Calculated properties

monoclinic SnZn2Se3S (space group Cm) by PBEsol+U → average electron effective mass 0.17 m_e